When InZr₂N MAX phase(0001) (slab: large) is calculated with RPBE, the DFT-RPBE OH adsorption energy is -2.343 eV.

We ran RPBE on the (001) surface of YPt2Si2 (P4/nmm) (slab: large) and found that its DFT-RPBE OH adsorption energy is -1.58 eV, its DFT-RPBE OOH adsorption energy is 2.58 eV and its RPBE adsorption energy difference (OH minus OOH) is -4.164 eV.

When Pb₃TlPd₂ (Fmm2) is calculated with RPBE, the DFT-RPBE OH adsorption energy is 0.39 eV and the RPBE adsorption energy difference (OH minus OOH) is -3.24 eV.

We ran RPBE on ZnNiLa(112̄1) (P6̄2m) and found that its DFT-RPBE OH adsorption energy is -1.53 eV, its ΔE_Cl (RPBE) is -2.19 eV and its difference in adsorption energy (Cl minus OH) calculated with the RPBE functional is -0.666 eV.

When Au₂AgCu(102) (P4/mmm) is calculated with RPBE, the DFT-RPBE OH adsorption energy is 0.59 eV.

When Bi₂Ti₂SrO(001) (P4/mmm) (slab: large) is calculated with RPBE, the DFT-RPBE OH adsorption energy is -1.64 eV.

We ran RPBE on Pt₅MnGe(001) (P4/mmm) and found that its DFT-RPBE OH adsorption energy is -0.07 eV, its DFT-RPBE OOH adsorption energy is 3.42 eV and its RPBE adsorption energy difference (OH minus OOH) is -3.498 eV.

When Ti₅In₂N₃(0001) (R3̄m) (slab: large) is calculated with RPBE, the DFT-RPBE OH adsorption energy is -2.321 eV.

When Nb2Mo (I4/mmm) is calculated with RPBE (remark: −1.52 eV on another face), the DFT-RPBE OH adsorption energy is -1.28 eV.

We ran RPBE on InAg₃Li (R3̄m) (slab: large) (remark: −0.88 eV on another face) and found that its DFT-RPBE OH adsorption energy is -1.27 eV.

We ran RPBE on In₂BiTe₃ (P3̄m1) (remark: +0.18 eV on another face) and found that its DFT-RPBE OH adsorption energy is 0.51 eV.

When the (110) surface of LaPt2Zn9 (I41/amd) is calculated with RPBE, the DFT-RPBE OH adsorption energy is -1.15 eV, the ΔE_Cl (RPBE) is -1.78 eV and the difference in adsorption energy (Cl minus OH) calculated with the RPBE functional is -0.628 eV.

We ran RPBE on Zn₂La(011) (Imma) and found that its DFT-RPBE OH adsorption energy is -1.44 eV, its ΔE_Cl (RPBE) is -2.33 eV and its difference in adsorption energy (Cl minus OH) calculated with the RPBE functional is -0.885 eV.

When CuGePSe (R3m) is calculated with RPBE (remark: −0.57 eV on another face), the DFT-RPBE OH adsorption energy is 0.59 eV.

When IrNiO₄(010) (Cmmm) is calculated with RPBE, the DFT-RPBE OH adsorption energy is 1.54 eV, the DFT-RPBE OOH adsorption energy is 4.80 eV and the RPBE adsorption energy difference (OH minus OOH) is -3.262 eV.

When Sn₃Ti₅ (P6₃/mcm) is calculated with RPBE (remark: −1.77 eV on another face), the DFT-RPBE OH adsorption energy is -1.98 eV.

When Ta₄C₃ (R3m) is calculated with RPBE (remark: −1.46 eV on another face), the DFT-RPBE OH adsorption energy is -1.732 eV.

We ran RPBE on keithconnite (Pd₂₀Te₇) (remark: +0.95 eV on another face) and found that its DFT-RPBE OH adsorption energy is 0.60 eV.

We ran RPBE on Zn₅Y (P6/mmm) (remark: −1.06 eV and −1.52 eV on other faces) and found that its DFT-RPBE OH adsorption energy is -0.77 eV.

When MnMoZr(100) (Imma) (slab: large) is calculated with RPBE, the DFT-RPBE OH adsorption energy is -1.856 eV.

We ran RPBE on BiAu₂Pd₃(113) (P4/mmm) and found that its DFT-RPBE OH adsorption energy is 0.97 eV.

We ran RPBE on BiLa₄Te₃(100) (I4/mmm) and found that its DFT-RPBE OH adsorption energy is -1.29 eV, its DFT-RPBE OOH adsorption energy is 2.27 eV and its RPBE adsorption energy difference (OH minus OOH) is -3.555 eV.

When the (10-11) surface of Pd3S8 (R-3) is calculated with RPBE, the DFT-RPBE OH adsorption energy is 0.83 eV, the DFT-RPBE OOH adsorption energy is 4.17 eV and the RPBE adsorption energy difference (OH minus OOH) is -3.342 eV.

When wurtzite InSb (P63mc) is calculated with RPBE (remark: +1.37 eV on another face), the DFT-RPBE OH adsorption energy is 0.87 eV.

We ran RPBE on PdTiZr(001) (Amm2) (slab: large) and found that its DFT-RPBE OH adsorption energy is -2.421 eV.

When CuYAs₂(102) (P4/nmm) is calculated with RPBE, the DFT-RPBE OH adsorption energy is -1.51 eV, the DFT-RPBE OOH adsorption energy is 1.78 eV and the RPBE adsorption energy difference (OH minus OOH) is -3.288 eV.

When Ga₂AuTi(111) (P4/mmm) is calculated with RPBE, the DFT-RPBE OH adsorption energy is -0.89 eV.

When the (102) surface of LaSnO (P4/nmm) is calculated with RPBE, the DFT-RPBE OH adsorption energy is -1.47 eV.

When CrK₄O₄(101̄) (P1̄) (slab: large) is calculated with RPBE (remark: relaxed again into space group C2/c, with a volume 13% larger than its try's), the DFT-RPBE OH adsorption energy is -1.44 eV, the DFT-RPBE OOH adsorption energy is 1.63 eV and the RPBE adsorption energy difference (OH minus OOH) is -3.075 eV.

When Zn₅Ca (P6/mmm) is calculated with RPBE (remark: −0.90 eV and −1.29 eV on other faces), the DFT-RPBE OH adsorption energy is -1.65 eV.

When the (121) surface of Ti4Ga5Sn (P4/m) is calculated with RPBE, the DFT-RPBE OH adsorption energy is -1.15 eV, the ΔE_Cl (RPBE) is -1.57 eV and the difference in adsorption energy (Cl minus OH) calculated with the RPBE functional is -0.416 eV.

When the (111) surface of rock-salt InSe (Fm-3m) is calculated with RPBE, the DFT-RPBE OH adsorption energy is 0.05 eV.